Cs12Ag5BiCuV5Te24 (F222) / r2SCAN+rVV10 / magnetization M 0.00 Bohr magnetons per atom
MgNi2O4 (P4122) / r2SCAN+U / magnetization M 0.29 Bohr magnetons per atom